Calculated properties

| Formula | Space group | System | Theory | Remark | Result |
|---|---|---|---|---|---|
| trigonal ZrSSe | P3m1, trigonal | +2.4% uniaxial strain along [11-20] | PBE+D3(BJ) | - | E_strained − E_unstrained 4.500 meV per atom; axial stress under uniaxial loading (tensile positive) 2.602 GPa |
| orthorhombic WVO4 | Cmmm, orthorhombic | - | PET-OMat-S (machine-learned potential) | doubtful: it relaxed to a cell whose proportions differ from the given one's by over 8% | lowest q = 0 optical phonon frequency ν_opt (minus sign if imaginary) 153.4 cm⁻¹ |
| rhombohedral Na2Ca6BiSbO12 | R-3, rhombohedral | - | SevenNet-l3i5 (machine-learned potential) | - | G_VRH 41.56 GPa; Young's modulus E in the Hill approximation 106.2 GPa; elastic tensor component C11 120.7 GPa; elastic tensor component C12 62.88 GPa; elastic tensor component C13 41.65 GPa; elastic tensor component C33 189.2 GPa |
| Ta2Cr3CN4 | P3m1 | - | GGA-PBEsol | - | density of states N(E) averaged over approximately EF ± 0.2 eV 0.533 states/eV per atom; degree of spin polarisation around EF 15.74 %; largest single-site spin moment (m_max) 0.344 μB |